W2Se3Te (space group P3m1), +0.5% biaxial strain in the (0001) plane by optB88-vdW → mean electron mass 0.49 electron masses
Ba$_{4}$InNbO$_{8}$ (space group C2/m, No. 12), at p = 3 GPa by PBE (remark: doubtful) → mean electron mass 2.28 electron masses
MgZnNBr (space group R3m, No. 160), at p = 0.5 GPa by PBE+D3(BJ) → mean electron mass 0.16 electron masses
LaLuAl$_{2}$O$_{6}$ (space group I$\bar{4}$2m, No. 121), +2% strain along [110], no Poisson relaxation by PBE → mean electron mass 0.77 electron masses
Mg$_{2}$CdZn$_{2}$O$_{5}$ (space group R3m, No. 160) by mBJ → mean electron mass 0.48 electron masses
Pb5STe4 (space group C2/m) by PBEsol (remark: doubtful) → mean electron mass 0.12 electron masses
WMoS3Se (space group P3m1), +2% biaxial strain in the (0001) plane by PBE+D3(BJ) → mean electron mass 0.43 electron masses
YScIn$_{2}$N$_{4}$ (space group R$\bar{3}$m, No. 166), R$\bar{3}$m-type order, 33% pairs of dissimilar atoms by r2SCAN → mean electron mass 0.43 electron masses